Calculated properties

Formula & Space group & Case & Theory & Theoretical E$_g$ [eV] & experimental value \\
\hline
Si(001) surface & C2/m & 11.1 Å slab, dangling bonds saturated with H & HSE06@PBE & 1.79 & bulk Si (phase not stated): band gap = 1.12 eV (near room temperature) \\
Mg$_3$Zn$_2$CdO$_6$(10$\bar{1}$0) surface & P31m & d$_{slab}$ = 14.9 Å & HSEsol & 3.13 & - \\
Sn$_3$S$_2$Se$_4$ & C2/m & - & HSE06@PBE & 1.57 & - \\
orthorhombic PtSi & - & - & r2SCAN+rVV10 & 0.00 & band gap = 0 eV (B31, a metal, no gap) \\